DFT results

Co$_3$AuSn$_6$ (R$\bar{3}$m, #166) was studied in vdW-DF-C09, where its near-Fermi-level density of states (DOS, window half-width ≈ 0.2 eV) equals 0.590 states/eV per atom.
Within rev-vdW-DF2, FeV2S6 (C2/m) (+2% uniaxial strain along [010]) is found to have a near-Fermi-level density of states (DOS, window half-width ≈ 0.2 eV) of 0.398 states/eV per atom, an E$_{strain}$ of 3.119 meV atom⁻¹ and a uniaxial stress (tension positive) of 2.749 GPa.
Within LDA, C12H12Cl4AgN2 (P-1) (remark: doubtful: a missing or small moment may come from starting with too little spin, or none) is found to have a near-Fermi-level density of states (DOS, window half-width ≈ 0.4 eV) of 0.085 states/eV per atom.
Within PBEsol, AgInSe$_2$ (P4/mmm, #123) is found to have a near-Fermi-level density of states (DOS, window half-width ≈ 0.4 eV) of 0.389 states/eV per atom and a ΔE relative to the R$\bar{3}$m configuration of 37.25 meV atom⁻¹.